First-principles data

crystal; symmetry; case; method; remark; result
AlAgS₂; P3m1; Cr incorporated on the Ag sublattice, substitution level 1/9; BEEF-vdW; doubtful: it includes the strain energy of another functional's geometry; substitution energy 0.47 eV
Rb2RuCl5Br; I4mm; -; DFT (PBEsol); -; bulk modulus 14 GPa
In₃Te; P4/mmm; (110) facet, slab thickness = 5.6 Å; r2SCAN meta-GGA; -; surface energy 0.28 J/m2
As₂OS₂; P1; -; HISS; -; "calculated widest gap near the Fermi level 2.146 eV; calculated gap between filled and empty levels 2.146 eV"